DFT-PBEsol run on B2 PdAl [Pm-3m], -1% uniaxial strain along [111] finished: theoretical Eg = 0.00 eV